DFT results

r2SCAN meta-GGA predicts that SrZn4Sn3 [P4/mmm] has a permittivity at 633 nm (ε1) of 0.80 and a permittivity at 633 nm (ε2) of 17.
r2SCAN meta-GGA gives PtCu4Au3 [#139] a permittivity at 633 nm (ε1) of -11 and a permittivity at 633 nm (ε2) of 14.
r2SCAN meta-GGA predicts that Pr2Ni2Cd [#127] has a permittivity at 633 nm (ε1) of -4.7 and a permittivity at 633 nm (ε2) of 23.
r2SCAN meta-GGA gives Y2Pd3ZnGe4 [#115] a permittivity at 633 nm (ε1) of -1.6 and a permittivity at 633 nm (ε2) of 14.
r2SCAN meta-GGA predicts that LaMg6Sn2 [P4/mmm] has a permittivity at 633 nm (ε1) of -14 and a permittivity at 633 nm (ε2) of 25.
r2SCAN meta-GGA gives LaPd2P2 [#139] a permittivity at 633 nm (ε1) of 1.4 and a permittivity at 633 nm (ε2) of 11.
r2SCAN meta-GGA predicts that YAu2Zn [#225] has a permittivity at 633 nm (ε1) of -13 and a permittivity at 633 nm (ε2) of 7.7.
r2SCAN meta-GGA gives Ni9Ga2Ge [#123] a permittivity at 633 nm (ε1) of -13 and a permittivity at 633 nm (ε2) of 26.
r2SCAN meta-GGA predicts that Ba2Au2Zn15 [#166] has a permittivity at 633 nm (ε1) of -13 and a permittivity at 633 nm (ε2) of 26.
r2SCAN meta-GGA predicts that CsCl-type PuRu [Pm-3m] has a permittivity at 633 nm (ε1) of -2.2 and a permittivity at 633 nm (ε2) of 20.
r2SCAN meta-GGA gives Sc2HfRu3 [#164] a permittivity at 633 nm (ε1) of 9.2 and a permittivity at 633 nm (ε2) of 13.
r2SCAN meta-GGA predicts that AgAuSb [#216] has a permittivity at 633 nm (ε1) of -1.7 and a permittivity at 633 nm (ε2) of 7.6.
r²SCAN+rVV10 gives Ag2MgInSe4 [#82] a permittivity at 633 nm (ε1) of 4.4 and a permittivity at 633 nm (ε2) of 0.70.
r2SCAN meta-GGA gives Y2PdSn [#11] a permittivity at 633 nm (ε1) of -2.3 and a permittivity at 633 nm (ε2) of 17.
r2SCAN meta-GGA predicts that LaNiIr2 [#166] has a permittivity at 633 nm (ε1) of -9.1 and a permittivity at 633 nm (ε2) of 32.
r2SCAN meta-GGA predicts that YAu2In3 [Pmc21] has a permittivity at 633 nm (ε1) of -12 and a permittivity at 633 nm (ε2) of 29.
r2SCAN meta-GGA gives Hf2Cu [C2/m] a permittivity at 633 nm (ε1) of -4.4 and a permittivity at 633 nm (ε2) of 23.
r2SCAN meta-GGA gives Ti3NiGa2C [#227] a permittivity at 633 nm (ε1) of 0.42 and a permittivity at 633 nm (ε2) of 19.
r2SCAN meta-GGA predicts that Ba3Ag2Ga4 [C2/m] has a permittivity at 633 nm (ε1) of -6.0 and a permittivity at 633 nm (ε2) of 11.
r2SCAN meta-GGA predicts that Ti3Pt3Al2 [#193] has a permittivity at 633 nm (ε1) of -1.3 and a permittivity at 633 nm (ε2) of 24.
r2SCAN meta-GGA predicts that ScPt4ZnGa2 [P4/mmm] has a permittivity at 633 nm (ε1) of -0.83 and a permittivity at 633 nm (ε2) of 15.
r2SCAN meta-GGA predicts that Sc6CS5 [#12] has a permittivity at 633 nm (ε1) of -0.87 and a permittivity at 633 nm (ε2) of 3.4.
r2SCAN meta-GGA gives LiSr2Pd4As3 [#115] a permittivity at 633 nm (ε1) of -3.1 and a permittivity at 633 nm (ε2) of 10.
r2SCAN meta-GGA predicts that RuPdAl2 [#123] has a permittivity at 633 nm (ε1) of 1.6 and a permittivity at 633 nm (ε2) of 21.